| crystal | symmetry | method | elastic tensor component C44 [GPa] | ν_H |
|---|---|---|---|---|
| Ag2AlNi | F-43m | r2SCAN | 44.66 | 0.450 |